Computed values

filled skutterudite LaFe4Sb12 was studied in r2SCAN, where its average volume per atom equals 22.7 Å³/atom.

Within r²SCAN+rVV10, ZnIn2SnSb4 (1 1 2) (I-42m) (remark: may be polar) is found to have an E_surf of 0.70 J m-2.

Within r2SCAN, PrCu2Sn2 (P4/nmm) (remark: 4f moments left out) is found to have a magnetic moment of 0.00 Bohr magnetons per atom.

Ba2ThO4 (Pbam) was studied in r2SCAN, where its magnetic moment equals 0.00 Bohr magnetons per atom.

Within DD-r²SCANH with spin-orbit coupling, AgIn5Te8 (P-42m) is found to have an Eg^dir − Eg (DD-r2SCANH) of 0.00 eV.

Within Boltzmann equation in the hybrid HSE06, CaSi2O5 (Pbam) is found to have a fraction of the lattice thermal conductivity due to wave-like tunneling at room temperature with the HSE06 hybrid functional of 4.90 %, a κL anisotropy (max/min) at room temperature from the HSE06 phonon BTE of 1.60, a κL along the lowest-κ direction at room temperature (HSE06, BTE) of 11.96 W/m·K, a mean fractional phonon linewidth ⟨Γ/ω⟩ at room temperature from HSE06 of 1.0 % and a HSE06-BTE ⟨κl⟩ at room temperature of 15.27 W/m·K.

Hf2ZrN4 (Cmcm) was studied in r2SCAN, where its lattice thermal conductivity along the a axis at room temperature from the Boltzmann transport equation with r2SCAN equals 19.64 W/m·K, its b-axis κl at room temperature obtained by solving the BTE with the r²SCAN functional equals 9.60 W/m·K, its r2SCAN BTE lattice thermal conductivity along c at room temperature equals 8.22 W/m·K, its cutoff MFP giving half of the total lattice thermal conductivity at room temperature by the BTE with the r2SCAN meta-GGA equals 18.3 nm, its average lattice thermal conductivity κL at room temperature without isotope scattering (Boltzmann transport equation, r2SCAN) equals 12.64 W/m·K and its r2SCAN four-phonon scattering fraction for heat-carrying modes at room temperature equals 10.8 %.

Within Boltzmann equation in r²SCAN, Ga2GeO5 (Pnnm) is found to have a relative coherence contribution to the lattice thermal conductivity at room temperature (BTE, r2SCAN) of 18.00 %, a ratio of κL in the most conductive direction to that in the least conductive at room temperature (Boltzmann transport, r²SCAN) of 1.45, a minimum principal component of κph(300 K) from the BTE at the r²SCAN level of 2.51 W/m·K, an average phonon broadening relative to mode frequency at room temperature from the BTE with the r2SCAN functional of 3.40 % and a κl,avg at room temperature (r²SCAN) of 3.19 W/m·K.